Calculated properties

| formula | case | functional | remark | length of the new Cl-Si bond in the product [Å] |
|---|---|---|---|---|
| amorphous Si$_3$N$_4$ slab terminated by F (4.3 per nm²) and NH (4.3 per nm²) | reaction F* + HfCl4 → Cl* + HfFCl3, 1.16 nm² cell | r2SCAN+rVV10 | its edge-sharing tetrahedra may be unusually reactive; one patch of a glass that a learned potential made; the slab has a lower form | 2.04 |
| SiO$_2$(101) (α-cristobalite) with 4.9 F nm⁻² | ligand transfer F* + AlCl(CH3)2 → Cl* + AlF(CH3)2, which hands Cl to a top Si atom (originally bonded to 3 O and 1 F), 1.63 nm² cell | r2SCAN+rVV10 | - | 2.01 |